DFT results

Co3Ni2Pd [C2/m, monoclinic] was studied in r2SCAN, where its Co 3d PDOS per atom integrated over occupied states equals 7.7, its occupied Co 3d band centre relative to EF equals -2.84 eV, its Ni 3d PDOS per atom integrated over occupied states equals 8.8, its occupied Ni 3d band centre relative to EF equals -2.19 eV, its Pd 4d PDOS per atom integrated over occupied states equals 9.3 and its occupied Pd 4d band centre relative to EF equals -3.84 eV.